Computed values

According to r²SCAN, CsLiCdF4 [P4/mmm] (remark: doubtful: it includes the strain energy of another functional's geometry) has a formation enthalpy of -2.54 eV atom⁻¹.
According to GGA-PBEsol, Fe3Cu3Sb2 [P-4m2] has a formation enthalpy of 0.16 eV atom⁻¹.
At the GGA-PBE level, Ta2CS [R-3m] (remark: doubtful: it includes the strain energy of another functional's geometry) shows a formation enthalpy of -0.67 eV atom⁻¹.
At the GGA-PBE level, FeCo3O8 [R-3] shows a formation enthalpy of -0.83 eV atom⁻¹.
According to MACE-MPA-0 (machine-learned potential), Sn2SiC [R3m] has a formation enthalpy of 0.49 eV atom⁻¹.
At the rev-vdW-DF2 level, Ge2Sb4Se3Te5 [R3m] shows a formation enthalpy of -0.03 eV atom⁻¹.
According to SevenNet-0 (machine-learned potential), Gd2Au2GaAs [P-6m2] has a formation enthalpy of -0.92 eV atom⁻¹.
According to LDA, NbW3Se8 [P-6m2] (remark: doubtful: it includes the strain energy of another functional's geometry) has a formation enthalpy of -0.65 eV atom⁻¹.
At the GGA-PBE level, SnPbSe2 [Pmn21] (remark: doubtful: it includes the strain energy of another functional's geometry) shows a formation enthalpy of -0.46 eV atom⁻¹.
At the SevenNet-l3i5+D3(BJ) (machine-learned potential) level, ordered PbTi0.5Hf0.5O3 [P4/mmm] shows a formation enthalpy of -2.47 eV atom⁻¹.
At the GGA-PBE level, VNbO4 [P-4m2] shows a formation enthalpy of -2.38 eV atom⁻¹.
According to MACE-MPA-0 (machine-learned potential), HfTa8AlC6 [P-6m2] has a formation enthalpy of -0.58 eV atom⁻¹.
According to PET-MAD-S 1.6 (machine-learned potential), Ta5Nb [P2/m] has a formation enthalpy of 0.00 eV atom⁻¹.
According to LDA, Li2GeO3 (lithium metagermanate) [Cmc21] (remark: doubtful: it includes the strain energy of another functional's geometry) has a formation enthalpy of -2.24 eV atom⁻¹.
According to SevenNet-0 (machine-learned potential), Al3GaH12 [R-3m] has a formation enthalpy of 0.00 eV atom⁻¹.
According to GGA-PBE, double perovskite La2CrFeO6 [R-3] (remark: not the ground state) has a formation enthalpy of -2.58 eV atom⁻¹.
At the MACE-MPA-0 (machine-learned potential) level, InGa2Al3N6 [P3m1] shows a formation enthalpy of -0.85 eV atom⁻¹.
According to AM05, ordered ZnS0.25Se0.5Te0.25 [Pm] (remark: doubtful: it includes the strain energy of another functional's geometry) has a formation enthalpy of -0.57 eV atom⁻¹.
According to PBE+D3(BJ), VWSe2Te2 [P3m1] has a formation enthalpy of -0.39 eV atom⁻¹.
At the GGA-PBE level, ordered ScIn0.5Al0.5O3 [Cm] (remark: doubtful: it includes the strain energy of another functional's geometry) shows a formation enthalpy of -2.83 eV atom⁻¹.
At the optB88-vdW level, WSeTe [R3m] shows a formation enthalpy of -0.27 eV atom⁻¹.
According to GGA-PBEsol, RbHg4As3 [P4/mmm] has a formation enthalpy of -0.20 eV atom⁻¹.
At the GGA-PBEsol level, Na4TiSiF12 [R-3m] shows a formation enthalpy of -3.05 eV atom⁻¹.
At the SevenNet-0 (machine-learned potential) level, InAuO [P4/mmm] (remark: doubtful: it relaxed to a cell whose proportions differ from the given one's by over 8%) shows a formation enthalpy of -0.07 eV atom⁻¹.